1. HfZrO4 (space group Pc), Al on Zr's site next to F on O's site, an ordered alloy, in its lowest form at each charge: HSE06 (remark: the supercell may bias an open shell's anisotropy; not checked against measurements) lowest principal value of the elastic dipole (positive if it expands the crystal) (charge -1, Fermi level at the valence band top) -4.8 eV, middle principal value of the elastic dipole (positive if it expands the crystal) (charge -1, Fermi level at the valence band top) 0.5 eV, highest principal value of the elastic dipole (positive if it expands the crystal) (charge -1, Fermi level at the valence band top) 5.0 eV
2. beta-Ga2O3 (space group C2/m), Be on Ga's site next to Li on Ga's site, in its lowest form at each charge: r2SCAN (remark: not checked against measurements) lowest principal value of the elastic dipole (positive if it expands the crystal) (charge -1, Fermi level at the valence band top) -1.4 eV, middle principal value of the elastic dipole (positive if it expands the crystal) (charge -1, Fermi level at the valence band top) -0.2 eV, highest principal value of the elastic dipole (positive if it expands the crystal) (charge -1, Fermi level at the valence band top) 2.1 eV
3. AlN, Zn_{Al}-Zr_{Al}, ground-state configuration in each charge state: DD-r2SCAN (remark: not checked against measurements) lowest principal value of the elastic dipole (positive if it expands the crystal) (charge +1, Fermi level at the valence band top) 15.8 eV, middle principal value of the elastic dipole (positive if it expands the crystal) (charge +1, Fermi level at the valence band top) 17.7 eV, highest principal value of the elastic dipole (positive if it expands the crystal) (charge +1, Fermi level at the valence band top) 18.0 eV
4. GaP, Cd_{Ga}-S_{P}, ground-state configuration in each charge state: DD-r2SCAN (remark: not checked against measurements) lowest principal value of the elastic dipole (positive if it expands the crystal) (charge 0) 4.7 eV, middle principal value of the elastic dipole (positive if it expands the crystal) (charge 0) 5.6 eV, highest principal value of the elastic dipole (positive if it expands the crystal) (charge 0) 5.6 eV
5. alpha-Al2O3 (space group R-3c), La on Al's site, in its lowest form at each charge: DD-r2SCAN (remark: the supercell may bias an open shell's anisotropy; not checked against measurements) lowest principal value of the elastic dipole (positive if it expands the crystal) (charge +1, Fermi level at the valence band top) 29.8 eV, middle principal value of the elastic dipole (positive if it expands the crystal) (charge +1, Fermi level at the valence band top) 30.9 eV, highest principal value of the elastic dipole (positive if it expands the crystal) (charge +1, Fermi level at the valence band top) 37.1 eV
6. 4H-SiC (space group P63mc), phosphorus at the carbon position paired with vanadium at the silicon position, ground-state configuration in each charge state: r2SCAN (remark: not checked against measurements) lowest principal value of the elastic dipole (positive if it expands the crystal) (charge 0) 12.8 eV, middle principal value of the elastic dipole (positive if it expands the crystal) (charge 0) 25.6 eV, highest principal value of the elastic dipole (positive if it expands the crystal) (charge 0) 25.6 eV
7. wurtzite BeO (space group P63mc), interstitial Pd, in the lowest form on its migration path: r2SCAN (remark: not checked against measurements) lowest principal value of the elastic dipole (positive if it expands the crystal) (charge 0) 25.0 eV, middle principal value of the elastic dipole (positive if it expands the crystal) (charge 0) 31.7 eV, highest principal value of the elastic dipole (positive if it expands the crystal) (charge 0) 40.1 eV
8. Al (space group Fm-3m), Au on Al's site next to a vacancy of Al, in the lowest form on its migration path: r2SCAN (remark: a rival form or path lies close; the same calculation in PBEsol missed its lab check) lowest principal value of the elastic dipole (positive if it expands the crystal) -3.6 eV, middle principal value of the elastic dipole (positive if it expands the crystal) -2.0 eV, highest principal value of the elastic dipole (positive if it expands the crystal) -2.0 eV
9. m-HfO2, Al_{Hf}-Ta_{Hf}, ground-state configuration in each charge state: DD-r2SCAN (remark: the pair may not be bound; the supercell may bias an open shell's anisotropy; not checked against measurements) lowest principal value of the elastic dipole (positive if it expands the crystal) (charge -2, Fermi level at the valence band top) -16.5 eV, middle principal value of the elastic dipole (positive if it expands the crystal) (charge -2, Fermi level at the valence band top) -0.3 eV, highest principal value of the elastic dipole (positive if it expands the crystal) (charge -2, Fermi level at the valence band top) 3.5 eV
10. sphalerite (ZnS), Ga_{i}, at the global minimum of its migration energy profile: PBEsol (remark: a rival form or path lies close; not checked against measurements) lowest principal value of the elastic dipole (positive if it expands the crystal) (charge +3, Fermi level at the valence band top) 14.5 eV, middle principal value of the elastic dipole (positive if it expands the crystal) (charge +3, Fermi level at the valence band top) 14.5 eV, highest principal value of the elastic dipole (positive if it expands the crystal) (charge +3, Fermi level at the valence band top) 14.8 eV
11. ZnO, Ag_{Zn}-N_{O}, ground-state configuration in each charge state: HSE06 (remark: not checked against measurements) lowest principal value of the elastic dipole (positive if it expands the crystal) (charge 0) 5.3 eV, middle principal value of the elastic dipole (positive if it expands the crystal) (charge 0) 7.1 eV, highest principal value of the elastic dipole (positive if it expands the crystal) (charge 0) 8.7 eV
12. monoclinic ZrO2, Mo_{Zr}, ground-state configuration in each charge state: HSE06 (remark: the supercell may bias an open shell's anisotropy; not checked against measurements) lowest principal value of the elastic dipole (positive if it expands the crystal) (charge 0) -6.2 eV, middle principal value of the elastic dipole (positive if it expands the crystal) (charge 0) -5.7 eV, highest principal value of the elastic dipole (positive if it expands the crystal) (charge 0) -3.2 eV
13. MgO, Ga_{Mg}-H_{i}, ground-state configuration in each charge state: HSE06 (remark: not checked against measurements) lowest principal value of the elastic dipole (positive if it expands the crystal) (charge -2, Fermi level at the valence band top) 27.1 eV, middle principal value of the elastic dipole (positive if it expands the crystal) (charge -2, Fermi level at the valence band top) 27.4 eV, highest principal value of the elastic dipole (positive if it expands the crystal) (charge -2, Fermi level at the valence band top) 27.4 eV
14. GaN, Cd_{Ga}-P_{N}, ground-state configuration in each charge state: r2SCAN (remark: not checked against measurements) lowest principal value of the elastic dipole (positive if it expands the crystal) (charge 0) 19.3 eV, middle principal value of the elastic dipole (positive if it expands the crystal) (charge 0) 28.6 eV, highest principal value of the elastic dipole (positive if it expands the crystal) (charge 0) 29.7 eV
15. cubic TaC, N_{C}-v_{C}, at the global minimum of its migration energy profile: RPBE (remark: a rival form or path lies close; not checked against measurements) lowest principal value of the elastic dipole (positive if it expands the crystal) -4.4 eV, middle principal value of the elastic dipole (positive if it expands the crystal) -4.2 eV, highest principal value of the elastic dipole (positive if it expands the crystal) -4.0 eV
16. GaAs, Te_{As}-v_{As}, at the global minimum of its migration energy profile: HSE06 (remark: a rival form or path lies close; the same calculation in r2SCAN missed its lab check) lowest principal value of the elastic dipole (positive if it expands the crystal) (charge -2, Fermi level at the valence band top) -7.1 eV, middle principal value of the elastic dipole (positive if it expands the crystal) (charge -2, Fermi level at the valence band top) 3.6 eV, highest principal value of the elastic dipole (positive if it expands the crystal) (charge -2, Fermi level at the valence band top) 4.9 eV